## single Rh adatom at a close-packed step of Au(100)
RPBE results
remark: the same calculation in r2SCAN+rVV10 missed its lab check on barriers; the adatom is metastable, as it's lower once it enters or rearranges the surface; functionals disagree on its spin
upper-terrace diffusion barrier (hopping): 1.062 eV
activation energy for adatom hopping along the foot of the step: 0.570 eV
barrier for adatom descent by rolling over the step edge, from the upper-edge site: 1.183 eV
Ehrlich–Schwoebel barrier for hopping (step-descent saddle energy minus terrace saddle energy): 0.066 eV
step-descent barrier by exchange, from the upper step edge: 0.287 eV
additional step-edge barrier for exchange descent, taken as descent saddle energy minus terrace saddle energy: -0.830 eV